[MS0] In3PAs2 [I-4m2, no. 119]: formation energy per atom = -0.3 eV per atom
[PBEsol] MoAl [Pmma]: formation energy per atom = -0.1 eV per atom